DFT results

- dried amorphous SiO2, with strained, exposed Si and 1.4 free OH per nm², surface Si atom (bonded to 3 O, and to O of the adsorbate; 1.3 Å below the adsorbate-free surface's top heavy atom) beside reacted CO2 (inserted into a surface Si-O bond), coverage 0.69 per nm²: HSE06 ΔSCF on r²SCAN+rVV10 geometries (remark: its lab check passed, but had no case like this; one small patch, and a learned potential made the glass; the surface is metastable, as it has a lower form; other products may be lower) Si 2p3/2 BE (vs. E_vac of the adsorbate-free surface, one-point calibration to experiment) 108.79 eV, ΔE_B(Si 2p3/2) relative to the substrate line -0.06 eV
- adsorbate-free Si(100) with buckled Si-Si dimers in a p(2×2) arrangement, surface Si atom (bonded to 3 Si, and to O of the adsorbate; 0.4 Å below the adsorbate-free surface's top heavy atom) beside intact adsorbed CO2, adsorption density 0.85 nm⁻²: HSE06 ΔSCF on r²SCAN+rVV10 geometries Si 2p3/2 BE (vs. E_vac of the adsorbate-free surface, one-point calibration to experiment) 104.78 eV, ΔE_B(Si 2p3/2) relative to the substrate line 0.48 eV
- bare CoSi2(111), ending in a Si-Co-Si trilayer, Si atom (in C6H16NSi; bonded to 2 H and N, and to Co and Si of the surface) of reacted SiH3(NiPr2) (split into C6H16NSi (on Co and Si) and H (on Co and Si)), coverage 0.91 per nm²: RPBE ΔSCF on r²SCAN+rVV10 geometries (remark: its lab check passed, but had no case like this; other products may be lower) Si 2p3/2 XPS peak position on a Fermi-referenced binding-energy scale calibrated with one measured line 99.88 eV, ΔE_B(Si 2p3/2) relative to the substrate line 0.38 eV
- clean (010)-oriented NiSi surface (Pnma convention, b shorter than a and c), surface Si atom (bonded to 4 Ni and Si, and to O of the adsorbate; 0.1 Å above the adsorbate-free surface's top heavy atom; one of 2 alike) beside intact adsorbed O3, adsorption density 0.89 nm⁻²: RPBE ΔSCF on r²SCAN+rVV10 geometries (remark: its lab check passed, but had no case like this; the thin slab distorts; the surface is metastable, as it has a lower form; at best metastable, as a reacted form is lower) Si 2p3/2 XPS peak position on a Fermi-referenced binding-energy scale calibrated with one measured line 99.75 eV, ΔE_B(Si 2p3/2) relative to the substrate line 0.07 eV
- (0001) surface of β-Si3N4 with NH2 and NH coverages of 6.0 and 6.0 nm⁻², surface Si atom (bonded to 3 N, and to O of the adsorbate; 1.4 Å below the adsorbate-free surface's top heavy atom) beside reacted butanal (turned into C4H10NO (with NH2 from the slab, on Si)), adsorption density 0.67 nm⁻²: r²SCAN ΔSCF on r²SCAN+rVV10 geometries (remark: its lab check passed, but had no case like this; other products may be lower) Si 2p3/2 BE (vs. E_vac of the adsorbate-free surface, one-point calibration to experiment) 105.07 eV, ΔE_B(Si 2p3/2) relative to the substrate line 0.40 eV, Si 2p3/2 CLS in the initial-state approximation, relative to the substrate peak 0.18 eV, final-state contribution to the Si 2p3/2 core-level shift relative to the substrate peak 0.22 eV